Relaxed structures from a DFT study of the reaction Pb (adatom) + As (top layer) → Pb (top layer) + As (adatom) (incorporation of an adatom) on clean Si(001)-2×1, with its top layer of As

They can include metastable forms and reference structures, such as a clean host or a free molecule. Learned potentials proposed many of the starting structures, and made any amorphous part.

A slab (As16H32PbSi96), relaxed in r2SCAN+rVV10 with the first 64 atoms held:
145
Lattice="15.3748 0 0 0 15.3748 0 0 0 25" pbc="T T F"
H 1.922 0.789 6
H 5.766 0.789 6
H 9.609 0.789 6
H 13.453 0.789 6
H 1.922 3.055 6
H 5.766 3.055 6
H 9.609 3.055 6
H 13.453 3.055 6
H 1.922 4.633 6
H 5.766 4.633 6
H 9.609 4.633 6
H 13.453 4.633 6
H 1.922 6.899 6
H 5.766 6.899 6
H 9.609 6.899 6
H 13.453 6.899 6
H 1.922 8.476 6
H 5.766 8.476 6
H 9.609 8.476 6
H 13.453 8.476 6
H 1.922 10.742 6
H 5.766 10.742 6
H 9.609 10.742 6
H 13.453 10.742 6
H 1.922 12.32 6
H 5.766 12.32 6
H 9.609 12.32 6
H 13.453 12.32 6
H 1.922 14.586 6
H 5.766 14.586 6
H 9.609 14.586 6
H 13.453 14.586 6
Si 1.922 1.922 6.968
Si 5.766 1.922 6.968
Si 9.609 1.922 6.968
Si 13.453 1.922 6.968
Si 1.922 5.766 6.968
Si 5.766 5.766 6.968
Si 9.609 5.766 6.968
Si 13.453 5.766 6.968
Si 1.922 9.609 6.968
Si 5.766 9.609 6.968
Si 9.609 9.609 6.968
Si 13.453 9.609 6.968
Si 1.922 13.453 6.968
Si 5.766 13.453 6.968
Si 9.609 13.453 6.968
Si 13.453 13.453 6.968
Si 0 1.922 8.327
Si 3.844 1.922 8.327
Si 7.687 1.922 8.327
Si 11.531 1.922 8.327
Si 0 5.766 8.327
Si 3.844 5.766 8.327
Si 7.687 5.766 8.327
Si 11.531 5.766 8.327
Si 0 9.609 8.327
Si 3.844 9.609 8.327
Si 7.687 9.609 8.327
Si 11.531 9.609 8.327
Si 0 13.453 8.327
Si 3.844 13.453 8.327
Si 7.687 13.453 8.327
Si 11.531 13.453 8.327
Si 3.883 0.003 9.68
Si 15.334 0.003 9.679
Si 3.884 3.841 9.679
Si 7.644 3.845 9.686
Si 11.576 3.845 9.685
Si 15.335 3.84 9.68
Si 3.887 7.685 9.683
Si 7.645 7.684 9.686
Si 11.572 7.684 9.686
Si 15.331 7.685 9.683
Si 3.888 11.533 9.683
Si 7.646 11.535 9.687
Si 11.574 11.535 9.686
Si 15.332 11.533 9.683
Si 7.642 15.373 9.685
Si 11.575 15.373 9.686
Si 1.921 0.002 10.929
Si 1.923 3.841 10.929
Si 9.61 3.855 10.936
Si 1.921 7.686 10.932
Si 9.608 7.664 10.943
Si 1.923 11.532 10.932
Si 9.61 11.554 10.944
Si 9.608 15.364 10.936
Si 5.76 0.005 11.146
Si 13.458 0.004 11.145
Si 5.761 3.84 11.145
Si 13.459 3.839 11.146
Si 5.764 7.678 11.15
Si 13.454 7.678 11.148
Si 5.765 11.54 11.149
Si 13.455 11.541 11.15
Si 1.922 1.922 12.228
Si 9.609 1.922 12.218
Si 1.92 5.763 12.226
Si 1.922 9.609 12.226
Si 9.609 9.609 12.204
Si 1.923 13.455 12.226
Si 9.606 5.756 12.273
Si 9.613 13.463 12.273
Si 5.754 9.608 12.549
Si 13.465 9.61 12.548
Si 5.765 1.922 12.569
Si 13.453 1.922 12.569
Si 5.761 5.75 12.562
Si 13.456 5.752 12.561
Si 5.762 13.466 12.561
Si 13.457 13.468 12.562
Si 0.172 1.922 13.743
Si 3.672 1.922 13.743
Si 7.865 1.922 13.739
Si 11.354 1.923 13.739
Si 0.171 5.762 13.74
Si 3.671 5.76 13.739
Si 0.172 9.61 13.74
Si 3.671 9.608 13.74
Si 7.855 9.609 13.712
Si 11.364 9.608 13.711
Si 0.173 13.458 13.739
Si 3.673 13.457 13.74
Si 7.826 5.703 13.773
Si 11.388 5.704 13.769
Si 7.83 13.516 13.769
Si 11.392 13.517 13.773
As 8.371 7.747 15.142
As 10.857 7.738 15.137
As 8.361 11.481 15.134
As 10.847 11.471 15.138
As 0.644 0.001 15.17
As 3.202 0.001 15.17
As 8.332 0.035 15.19
As 10.888 0.039 15.194
As 0.642 3.843 15.17
As 3.199 3.843 15.17
As 8.33 3.806 15.193
As 10.886 3.809 15.19
As 0.642 7.686 15.166
As 3.2 7.685 15.166
As 0.643 11.533 15.166
As 3.201 11.532 15.166
Pb 9.613 9.619 17.153

A slab (As16H32PbSi96), relaxed in r2SCAN+rVV10 with the first 64 atoms held:
145
Lattice="15.3748 0 0 0 15.3748 0 0 0 25" pbc="T T F"
H 1.922 0.789 6
H 5.766 0.789 6
H 9.609 0.789 6
H 13.453 0.789 6
H 1.922 3.055 6
H 5.766 3.055 6
H 9.609 3.055 6
H 13.453 3.055 6
H 1.922 4.633 6
H 5.766 4.633 6
H 9.609 4.633 6
H 13.453 4.633 6
H 1.922 6.899 6
H 5.766 6.899 6
H 9.609 6.899 6
H 13.453 6.899 6
H 1.922 8.476 6
H 5.766 8.476 6
H 9.609 8.476 6
H 13.453 8.476 6
H 1.922 10.742 6
H 5.766 10.742 6
H 9.609 10.742 6
H 13.453 10.742 6
H 1.922 12.32 6
H 5.766 12.32 6
H 9.609 12.32 6
H 13.453 12.32 6
H 1.922 14.586 6
H 5.766 14.586 6
H 9.609 14.586 6
H 13.453 14.586 6
Si 1.922 1.922 6.968
Si 5.766 1.922 6.968
Si 9.609 1.922 6.968
Si 13.453 1.922 6.968
Si 1.922 5.766 6.968
Si 5.766 5.766 6.968
Si 9.609 5.766 6.968
Si 13.453 5.766 6.968
Si 1.922 9.609 6.968
Si 5.766 9.609 6.968
Si 9.609 9.609 6.968
Si 13.453 9.609 6.968
Si 1.922 13.453 6.968
Si 5.766 13.453 6.968
Si 9.609 13.453 6.968
Si 13.453 13.453 6.968
Si 0 1.922 8.327
Si 3.844 1.922 8.327
Si 7.687 1.922 8.327
Si 11.531 1.922 8.327
Si 0 5.766 8.327
Si 3.844 5.766 8.327
Si 7.687 5.766 8.327
Si 11.531 5.766 8.327
Si 0 9.609 8.327
Si 3.844 9.609 8.327
Si 7.687 9.609 8.327
Si 11.531 9.609 8.327
Si 0 13.453 8.327
Si 3.844 13.453 8.327
Si 7.687 13.453 8.327
Si 11.531 13.453 8.327
Si 3.888 0 9.684
Si 7.644 -0.001 9.686
Si 11.574 -0.001 9.686
Si 15.331 0 9.684
Si 3.879 3.839 9.673
Si 7.66 3.848 9.696
Si 11.558 3.849 9.696
Si 15.339 3.838 9.673
Si 3.884 7.686 9.681
Si 7.644 7.687 9.688
Si 11.575 7.687 9.688
Si 15.334 7.686 9.681
Si 3.876 11.538 9.669
Si 7.66 11.526 9.694
Si 11.558 11.526 9.694
Si 15.343 11.538 9.669
Si 1.922 0.002 10.933
Si 9.609 0 10.941
Si 1.922 3.845 10.931
Si 1.922 7.687 10.933
Si 9.609 7.683 10.944
Si 1.922 11.531 10.932
Si 9.609 3.891 10.995
Si 9.609 11.475 10.993
Si 5.754 3.831 11.123
Si 13.464 3.83 11.123
Si 5.759 7.683 11.147
Si 13.46 7.683 11.147
Si 5.751 11.551 11.114
Si 13.468 11.551 11.114
Si 5.766 0.003 11.154
Si 13.452 0.003 11.154
Si 1.922 1.924 12.227
Si 9.609 1.929 12.239
Si 1.922 5.765 12.232
Si 1.922 9.61 12.229
Si 9.609 13.437 12.236
Si 1.922 13.454 12.226
Si 9.609 5.826 12.33
Si 9.61 9.539 12.33
Si 5.748 5.732 12.533
Si 13.471 5.732 12.533
Si 5.724 9.646 12.511
Si 13.495 9.646 12.511
Si 5.761 1.927 12.564
Si 13.457 1.927 12.564
Si 5.755 13.451 12.561
Si 13.463 13.451 12.561
Si 0.173 1.926 13.743
Si 3.671 1.926 13.743
Si 7.853 1.933 13.748
Si 11.365 1.932 13.748
Si 0.166 5.766 13.737
Si 3.678 5.766 13.736
Si 0.171 9.61 13.739
Si 3.673 9.609 13.739
Si 7.746 9.58 13.745
Si 11.472 9.579 13.745
Si 0.175 13.453 13.744
Si 3.669 13.452 13.744
Si 7.85 13.464 13.741
Si 11.369 13.464 13.741
Si 7.776 5.784 13.774
Si 11.442 5.784 13.774
As 0.644 0.002 15.169
As 3.201 0.002 15.169
As 8.331 0.003 15.174
As 10.888 0.002 15.174
As 0.644 3.848 15.167
As 3.202 3.847 15.168
As 8.327 3.856 15.175
As 10.891 3.856 15.175
As 0.633 7.687 15.162
As 3.212 7.687 15.162
As 7.379 7.687 15.187
As 11.837 7.686 15.188
As 0.644 11.53 15.168
As 3.201 11.529 15.168
As 8.331 11.51 15.152
As 10.889 11.51 15.153
Pb 9.608 8.577 16.605

A slab (As16H32PbSi96), relaxed in r2SCAN+rVV10 with the first 64 atoms held:
145
Lattice="15.3748 0 0 0 15.3748 0 0 0 25" pbc="T T F"
H 1.922 0.789 6
H 5.766 0.789 6
H 9.609 0.789 6
H 13.453 0.789 6
H 1.922 3.055 6
H 5.766 3.055 6
H 9.609 3.055 6
H 13.453 3.055 6
H 1.922 4.633 6
H 5.766 4.633 6
H 9.609 4.633 6
H 13.453 4.633 6
H 1.922 6.899 6
H 5.766 6.899 6
H 9.609 6.899 6
H 13.453 6.899 6
H 1.922 8.476 6
H 5.766 8.476 6
H 9.609 8.476 6
H 13.453 8.476 6
H 1.922 10.742 6
H 5.766 10.742 6
H 9.609 10.742 6
H 13.453 10.742 6
H 1.922 12.32 6
H 5.766 12.32 6
H 9.609 12.32 6
H 13.453 12.32 6
H 1.922 14.586 6
H 5.766 14.586 6
H 9.609 14.586 6
H 13.453 14.586 6
Si 1.922 1.922 6.968
Si 5.766 1.922 6.968
Si 9.609 1.922 6.968
Si 13.453 1.922 6.968
Si 1.922 5.766 6.968
Si 5.766 5.766 6.968
Si 9.609 5.766 6.968
Si 13.453 5.766 6.968
Si 1.922 9.609 6.968
Si 5.766 9.609 6.968
Si 9.609 9.609 6.968
Si 13.453 9.609 6.968
Si 1.922 13.453 6.968
Si 5.766 13.453 6.968
Si 9.609 13.453 6.968
Si 13.453 13.453 6.968
Si 0 1.922 8.327
Si 3.844 1.922 8.327
Si 7.687 1.922 8.327
Si 11.531 1.922 8.327
Si 0 5.766 8.327
Si 3.844 5.766 8.327
Si 7.687 5.766 8.327
Si 11.531 5.766 8.327
Si 0 9.609 8.327
Si 3.844 9.609 8.327
Si 7.687 9.609 8.327
Si 11.531 9.609 8.327
Si 0 13.453 8.327
Si 3.844 13.453 8.327
Si 7.687 13.453 8.327
Si 11.531 13.453 8.327
Si 3.889 -0.001 9.679
Si 7.641 0 9.679
Si 11.582 0 9.679
Si 15.336 0 9.684
Si 3.871 3.84 9.675
Si 7.669 3.844 9.682
Si 11.546 3.844 9.681
Si 15.364 3.845 9.685
Si 3.9 7.689 9.694
Si 7.642 7.686 9.694
Si 11.55 7.687 9.697
Si 15.34 7.686 9.686
Si 3.859 11.534 9.677
Si 7.658 11.536 9.674
Si 11.541 11.53 9.685
Si 15.355 11.528 9.69
Si 9.614 0.004 10.915
Si 1.928 7.689 10.947
Si 1.927 15.37 10.932
Si 1.936 3.882 10.99
Si 9.614 3.896 11.002
Si 9.595 7.701 10.985
Si 1.924 11.479 10.995
Si 9.593 11.493 10.983
Si 5.763 -0.001 11.146
Si 5.767 3.804 11.081
Si 13.45 3.787 11.082
Si 13.448 7.689 11.132
Si 5.758 11.572 11.077
Si 13.444 11.572 11.097
Si 5.777 7.691 11.169
Si 13.458 15.372 11.15
Si 1.937 1.921 12.231
Si 9.613 1.922 12.221
Si 1.929 13.443 12.232
Si 9.607 13.459 12.216
Si 2.003 5.825 12.319
Si 1.95 9.54 12.34
Si 9.514 9.581 12.349
Si 13.475 5.691 12.45
Si 9.518 5.828 12.359
Si 5.772 1.919 12.544
Si 5.805 5.676 12.478
Si 5.782 9.707 12.481
Si 13.435 9.669 12.479
Si 5.767 13.453 12.547
Si 13.461 1.915 12.567
Si 13.456 13.455 12.566
Si 0.185 1.909 13.743
Si 3.692 1.924 13.741
Si 7.859 1.897 13.727
Si 11.362 1.902 13.739
Si 0.126 5.673 13.699
Si 11.457 5.67 13.748
Si 0.069 9.667 13.726
Si 11.406 9.714 13.706
Si 3.683 13.441 13.742
Si 0.177 13.453 13.744
Si 7.857 13.481 13.727
Si 11.357 13.471 13.732
Si 3.834 5.801 13.774
Si 3.805 9.571 13.766
Si 7.711 9.643 13.847
Si 7.725 5.749 13.864
As 0.03 7.671 15.135
As 11.162 7.754 15.123
As 8.319 0.002 15.155
As 0.675 3.828 15.171
As 8.308 3.771 15.163
As 10.863 3.801 15.187
As 3.242 3.854 15.156
As 4.08 7.69 15.227
As 0.65 11.534 15.177
As 3.219 11.51 15.158
As 8.307 11.607 15.163
As 10.872 11.575 15.176
As 0.657 15.369 15.176
As 3.214 15.37 15.166
As 10.879 15.373 15.175
As 13.245 6.744 15.623
Pb 7.025 7.703 15.721

A slab (As16H32PbSi96), relaxed in r2SCAN+rVV10 with the first 64 atoms held:
145
Lattice="15.3748 0 0 0 15.3748 0 0 0 25" pbc="T T F"
H 1.922 0.789 6
H 5.766 0.789 6
H 9.609 0.789 6
H 13.453 0.789 6
H 1.922 3.055 6
H 5.766 3.055 6
H 9.609 3.055 6
H 13.453 3.055 6
H 1.922 4.633 6
H 5.766 4.633 6
H 9.609 4.633 6
H 13.453 4.633 6
H 1.922 6.899 6
H 5.766 6.899 6
H 9.609 6.899 6
H 13.453 6.899 6
H 1.922 8.476 6
H 5.766 8.476 6
H 9.609 8.476 6
H 13.453 8.476 6
H 1.922 10.742 6
H 5.766 10.742 6
H 9.609 10.742 6
H 13.453 10.742 6
H 1.922 12.32 6
H 5.766 12.32 6
H 9.609 12.32 6
H 13.453 12.32 6
H 1.922 14.586 6
H 5.766 14.586 6
H 9.609 14.586 6
H 13.453 14.586 6
Si 1.922 1.922 6.968
Si 5.766 1.922 6.968
Si 9.609 1.922 6.968
Si 13.453 1.922 6.968
Si 1.922 5.766 6.968
Si 5.766 5.766 6.968
Si 9.609 5.766 6.968
Si 13.453 5.766 6.968
Si 1.922 9.609 6.968
Si 5.766 9.609 6.968
Si 9.609 9.609 6.968
Si 13.453 9.609 6.968
Si 1.922 13.453 6.968
Si 5.766 13.453 6.968
Si 9.609 13.453 6.968
Si 13.453 13.453 6.968
Si 0 1.922 8.327
Si 3.844 1.922 8.327
Si 7.687 1.922 8.327
Si 11.531 1.922 8.327
Si 0 5.766 8.327
Si 3.844 5.766 8.327
Si 7.687 5.766 8.327
Si 11.531 5.766 8.327
Si 0 9.609 8.327
Si 3.844 9.609 8.327
Si 7.687 9.609 8.327
Si 11.531 9.609 8.327
Si 0 13.453 8.327
Si 3.844 13.453 8.327
Si 7.687 13.453 8.327
Si 11.531 13.453 8.327
Si 3.886 0.001 9.681
Si 15.338 0.001 9.679
Si 3.895 3.843 9.682
Si 7.66 3.847 9.694
Si 11.571 3.846 9.687
Si 15.344 3.839 9.674
Si 3.885 7.682 9.681
Si 7.654 7.688 9.691
Si 11.564 7.687 9.696
Si 15.334 7.687 9.679
Si 3.859 11.543 9.661
Si 7.655 11.527 9.69
Si 11.548 11.524 9.701
Si 15.327 11.535 9.676
Si 7.649 15.373 9.685
Si 11.58 15.372 9.681
Si 1.925 0.005 10.935
Si 1.93 3.848 10.929
Si 1.922 7.688 10.932
Si 1.91 11.534 10.933
Si 9.617 15.368 10.936
Si 9.621 3.877 10.966
Si 9.606 7.658 10.973
Si 9.592 11.458 11.002
Si 5.766 0.019 11.147
Si 13.462 0.006 11.143
Si 13.47 3.834 11.126
Si 5.772 3.862 11.148
Si 5.763 7.674 11.138
Si 13.46 7.678 11.143
Si 13.452 11.532 11.134
Si 5.736 11.563 11.091
Si 1.93 1.928 12.229
Si 9.626 1.926 12.222
Si 1.933 5.767 12.229
Si 1.91 9.611 12.227
Si 9.624 13.432 12.238
Si 1.921 13.457 12.227
Si 9.592 5.774 12.328
Si 9.603 9.524 12.357
Si 13.477 5.738 12.538
Si 13.465 9.615 12.538
Si 5.678 9.652 12.458
Si 5.729 13.46 12.548
Si 13.474 13.458 12.547
Si 5.77 1.938 12.563
Si 13.467 1.925 12.557
Si 5.804 5.764 12.587
Si 0.179 1.929 13.743
Si 3.681 1.932 13.746
Si 7.87 1.941 13.728
Si 11.379 1.932 13.738
Si 0.177 5.766 13.735
Si 3.694 5.77 13.73
Si 0.162 9.608 13.74
Si 3.661 9.622 13.734
Si 7.681 9.75 13.69
Si 0.174 13.458 13.745
Si 11.398 13.473 13.739
Si 7.829 13.617 13.709
Si 11.436 5.782 13.757
Si 11.438 9.542 13.785
Si 3.66 13.458 13.755
Si 7.838 5.818 13.865
As 8.534 11.65 14.956
As 0.645 0.007 15.169
As 3.2 0.009 15.175
As 10.906 0.013 15.171
As 8.344 0.059 15.179
As 8.352 3.811 15.165
As 10.913 3.844 15.167
As 0.651 3.85 15.17
As 3.207 3.855 15.166
As 0.647 7.688 15.163
As 3.212 7.695 15.155
As 0.636 11.533 15.167
As 3.196 11.531 15.174
As 11.023 11.538 15.173
As 11.469 7.653 15.259
As 7.357 9.779 15.995
Pb 8.791 7.271 16.135

A slab (As16H32PbSi96), relaxed in r2SCAN+rVV10 with the first 64 atoms held:
145
Lattice="15.3748 0 0 0 15.3748 0 0 0 25" pbc="T T F"
H 1.922 0.789 6
H 5.766 0.789 6
H 9.609 0.789 6
H 13.453 0.789 6
H 1.922 3.055 6
H 5.766 3.055 6
H 9.609 3.055 6
H 13.453 3.055 6
H 1.922 4.633 6
H 5.766 4.633 6
H 9.609 4.633 6
H 13.453 4.633 6
H 1.922 6.899 6
H 5.766 6.899 6
H 9.609 6.899 6
H 13.453 6.899 6
H 1.922 8.476 6
H 5.766 8.476 6
H 9.609 8.476 6
H 13.453 8.476 6
H 1.922 10.742 6
H 5.766 10.742 6
H 9.609 10.742 6
H 13.453 10.742 6
H 1.922 12.32 6
H 5.766 12.32 6
H 9.609 12.32 6
H 13.453 12.32 6
H 1.922 14.586 6
H 5.766 14.586 6
H 9.609 14.586 6
H 13.453 14.586 6
Si 1.922 1.922 6.968
Si 5.766 1.922 6.968
Si 9.609 1.922 6.968
Si 13.453 1.922 6.968
Si 1.922 5.766 6.968
Si 5.766 5.766 6.968
Si 9.609 5.766 6.968
Si 13.453 5.766 6.968
Si 1.922 9.609 6.968
Si 5.766 9.609 6.968
Si 9.609 9.609 6.968
Si 13.453 9.609 6.968
Si 1.922 13.453 6.968
Si 5.766 13.453 6.968
Si 9.609 13.453 6.968
Si 13.453 13.453 6.968
Si 0 1.922 8.327
Si 3.844 1.922 8.327
Si 7.687 1.922 8.327
Si 11.531 1.922 8.327
Si 0 5.766 8.327
Si 3.844 5.766 8.327
Si 7.687 5.766 8.327
Si 11.531 5.766 8.327
Si 0 9.609 8.327
Si 3.844 9.609 8.327
Si 7.687 9.609 8.327
Si 11.531 9.609 8.327
Si 0 13.453 8.327
Si 3.844 13.453 8.327
Si 7.687 13.453 8.327
Si 11.531 13.453 8.327
Si 3.862 0.007 9.669
Si 7.638 0.002 9.678
Si 3.885 3.842 9.675
Si 7.651 3.846 9.685
Si 11.569 3.848 9.69
Si 15.334 3.839 9.68
Si 3.917 7.68 9.672
Si 7.672 7.695 9.701
Si 11.567 7.692 9.705
Si 15.362 7.679 9.663
Si 3.88 11.544 9.657
Si 7.646 11.533 9.685
Si 11.567 11.525 9.7
Si 15.308 11.527 9.7
Si 11.569 15.371 9.688
Si 15.306 15.367 9.696
Si 1.903 0.002 10.931
Si 9.603 0.012 10.932
Si 1.923 3.838 10.927
Si 1.956 7.671 10.911
Si 1.925 11.552 10.908
Si 9.609 3.887 10.955
Si 9.62 7.717 11.012
Si 9.604 11.544 10.961
Si 5.737 0.036 11.11
Si 13.46 3.809 11.146
Si 5.76 3.852 11.13
Si 13.494 7.607 11.11
Si 5.742 11.562 11.115
Si 5.785 7.689 11.152
Si 13.425 11.487 11.205
Si 13.424 15.326 11.189
Si 1.912 1.921 12.23
Si 9.604 1.942 12.219
Si 1.943 5.759 12.22
Si 2.088 9.616 12.152
Si 1.891 13.457 12.227
Si 9.567 13.475 12.247
Si 9.575 5.793 12.306
Si 9.517 9.659 12.317
Si 5.753 1.938 12.546
Si 13.694 9.481 12.507
Si 5.761 9.65 12.51
Si 5.705 13.506 12.501
Si 13.445 1.895 12.577
Si 13.489 5.719 12.563
Si 5.795 5.75 12.554
Si 13.384 13.398 12.65
Si 0.383 9.604 13.647
Si 3.67 1.922 13.736
Si 7.843 1.946 13.72
Si 11.345 1.92 13.745
Si 11.4 5.726 13.733
Si 0.206 5.765 13.744
Si 3.707 5.751 13.714
Si 3.748 9.623 13.729
Si 3.656 13.47 13.721
Si 7.752 13.585 13.685
Si 0.166 1.917 13.75
Si 7.816 5.778 13.83
Si 7.707 9.764 13.794
Si 0.152 13.435 13.759
Si 11.24 13.443 13.847
Si 10.821 9.794 14.222
As 12.989 9.223 14.793
As 0.735 7.71 15.136
As 3.283 7.68 15.132
As 0.698 11.494 15.142
As 3.254 11.541 15.146
As 3.197 0.001 15.165
As 10.817 0.038 15.202
As 8.258 0.059 15.151
As 0.66 3.845 15.173
As 3.216 3.845 15.159
As 8.315 3.814 15.165
As 10.879 3.831 15.176
As 7.89 11.747 15.167
As 0.64 15.368 15.177
As 11.203 7.548 15.329
As 10.373 11.744 15.491
Pb 8.211 7.821 15.687

A slab (As16H32PbSi96), relaxed in r2SCAN+rVV10 with the first 64 atoms held:
145
Lattice="15.3748 0 0 0 15.3748 0 0 0 25" pbc="T T F"
H 1.922 0.789 6
H 5.766 0.789 6
H 9.609 0.789 6
H 13.453 0.789 6
H 1.922 3.055 6
H 5.766 3.055 6
H 9.609 3.055 6
H 13.453 3.055 6
H 1.922 4.633 6
H 5.766 4.633 6
H 9.609 4.633 6
H 13.453 4.633 6
H 1.922 6.899 6
H 5.766 6.899 6
H 9.609 6.899 6
H 13.453 6.899 6
H 1.922 8.476 6
H 5.766 8.476 6
H 9.609 8.476 6
H 13.453 8.476 6
H 1.922 10.742 6
H 5.766 10.742 6
H 9.609 10.742 6
H 13.453 10.742 6
H 1.922 12.32 6
H 5.766 12.32 6
H 9.609 12.32 6
H 13.453 12.32 6
H 1.922 14.586 6
H 5.766 14.586 6
H 9.609 14.586 6
H 13.453 14.586 6
Si 1.922 1.922 6.968
Si 5.766 1.922 6.968
Si 9.609 1.922 6.968
Si 13.453 1.922 6.968
Si 1.922 5.766 6.968
Si 5.766 5.766 6.968
Si 9.609 5.766 6.968
Si 13.453 5.766 6.968
Si 1.922 9.609 6.968
Si 5.766 9.609 6.968
Si 9.609 9.609 6.968
Si 13.453 9.609 6.968
Si 1.922 13.453 6.968
Si 5.766 13.453 6.968
Si 9.609 13.453 6.968
Si 13.453 13.453 6.968
Si 0 1.922 8.327
Si 3.844 1.922 8.327
Si 7.687 1.922 8.327
Si 11.531 1.922 8.327
Si 0 5.766 8.327
Si 3.844 5.766 8.327
Si 7.687 5.766 8.327
Si 11.531 5.766 8.327
Si 0 9.609 8.327
Si 3.844 9.609 8.327
Si 7.687 9.609 8.327
Si 11.531 9.609 8.327
Si 0 13.453 8.327
Si 3.844 13.453 8.327
Si 7.687 13.453 8.327
Si 11.531 13.453 8.327
Si 3.886 3.84 9.681
Si 7.657 3.845 9.694
Si 11.562 3.846 9.693
Si 15.333 3.841 9.681
Si 3.891 7.689 9.688
Si 7.642 7.689 9.688
Si 11.563 7.689 9.695
Si 15.332 7.689 9.681
Si 3.887 11.534 9.679
Si 7.653 11.529 9.692
Si 11.565 11.529 9.689
Si 15.334 11.534 9.679
Si 3.881 15.373 9.676
Si 7.639 15.373 9.674
Si 11.588 15.373 9.671
Si 15.339 15.373 9.678
Si 1.922 3.845 10.933
Si 1.921 7.69 10.93
Si 1.923 11.529 10.929
Si 1.923 15.371 10.934
Si 9.618 15.354 10.897
Si 9.61 3.881 10.982
Si 9.596 7.71 10.955
Si 9.611 11.497 10.964
Si 5.766 3.844 11.143
Si 13.451 3.844 11.143
Si 13.456 7.7 11.147
Si 5.761 11.529 11.142
Si 13.458 11.532 11.137
Si 5.756 15.359 11.137
Si 13.463 15.36 11.141
Si 5.766 7.702 11.162
Si 1.925 1.921 12.225
Si 9.617 1.894 12.201
Si 1.919 5.768 12.226
Si 1.921 9.611 12.229
Si 1.925 13.449 12.228
Si 9.616 13.45 12.219
Si 9.568 5.815 12.303
Si 9.572 9.598 12.314
Si 5.742 1.905 12.543
Si 13.484 1.909 12.547
Si 5.761 5.757 12.556
Si 13.47 5.764 12.55
Si 5.787 9.635 12.578
Si 13.451 9.629 12.562
Si 5.767 13.449 12.562
Si 13.46 13.446 12.564
Si 7.843 1.75 13.697
Si 11.387 1.782 13.707
Si 0.183 1.917 13.749
Si 3.668 1.916 13.748
Si 0.173 5.773 13.744
Si 3.673 5.77 13.732
Si 11.405 5.961 13.746
Si 0.167 9.612 13.737
Si 3.682 9.613 13.728
Si 0.175 13.447 13.743
Si 3.676 13.448 13.742
Si 11.366 13.431 13.74
Si 7.865 13.462 13.733
Si 7.782 5.919 13.824
Si 7.814 9.614 13.846
Si 11.387 9.59 13.771
As 8.356 3.795 14.88
As 10.85 3.85 14.918
As 0.645 3.846 15.168
As 3.202 3.847 15.164
As 0.644 7.693 15.17
As 3.207 7.691 15.157
As 0.645 11.529 15.17
As 3.202 11.526 15.166
As 10.888 11.534 15.176
As 8.326 11.591 15.165
As 8.337 15.335 15.203
As 10.891 15.334 15.205
As 0.645 15.369 15.173
As 3.202 15.369 15.172
As 11.242 7.74 15.291
Pb 8.378 7.722 15.823
As 9.573 3.756 16.934
